Simulation summary

delafossite EuCuO2 / HSE06 hybrid DFT / computed least direct gap 2.18 eV
Hg3P2I2 (R-3m) / HSE06 hybrid DFT / computed least direct gap 1.99 eV / computed band gap with spin-orbit coupling 1.80 eV
ZrOS (P-62m) / HSE06 hybrid DFT / computed least direct gap 1.32 eV
ZrTi2O5 (C2/c) / r²SCAN+U / computed least direct gap 1.37 eV
Cu2VO5 (P21/c) / r2SCAN meta-GGA / computed least direct gap 0.46 eV
AuHfTiO5 (Pbcn) / r²SCAN+U / computed least direct gap 1.65 eV
C2S (Ca2SiO4) (Pbcm) / HSE06 hybrid DFT / computed least direct gap 6.13 eV
Au2O3Se3S (P1) / r²SCAN+rVV10 / computed least direct gap 0.37 eV
Zn2FeScO5 (P63/mmc) / r²SCAN+U / computed least direct gap 2.20 eV
Na3Ni(AsO4)(CO3) (P21/m) / HSE06 hybrid DFT / computed least direct gap 5.23 eV / density 3.44 g/cm³ / energy above competing phases -23 meV/atom
Ba2PbWO6 (Fm-3m) / HSE06 hybrid DFT / computed least direct gap 2.74 eV
Mg3Be4CO2N2 (R-3m) / HSE06 hybrid DFT / computed least direct gap 3.63 eV
HgInSe (R-3m) / r²SCAN+rVV10 / computed least direct gap 0.70 eV
Rb2K2TiSiF12 (P-3m1) / HSE06 hybrid DFT / computed least direct gap 6.92 eV
RhNbO4 (P-421m) / HSE06 hybrid DFT / computed least direct gap 2.86 eV / computed band gap with spin-orbit coupling 2.71 eV
SiTeS4 (P-1) / r²SCAN+rVV10 / computed least direct gap 1.68 eV
ScMn3P3 (P-31m) / r²SCAN+rVV10 / computed least direct gap 0.54 eV
trisodium niobate (Na3NbO4) (I-43m) / HSE06 hybrid DFT / computed least direct gap 5.75 eV
C6Te2F12 (P21/c) / HSE06 hybrid DFT / computed least direct gap 3.02 eV
NaNi4O8 (Cmcm) / r2SCAN meta-GGA / computed least direct gap 0.43 eV
NaBa3Sr6Gd3PtTe12 (P1) / HSE06 hybrid DFT / computed least direct gap 0.61 eV
NiTi2NbN5 (C2/m) / HSE06 hybrid DFT / computed least direct gap 0.79 eV / density 6.10 g/cm³
MgBe10C4N2 (R-3m) / HSE06 hybrid DFT / computed least direct gap 4.55 eV
BaAgZnO3 (P21/c) / r2SCAN meta-GGA / computed least direct gap 1.40 eV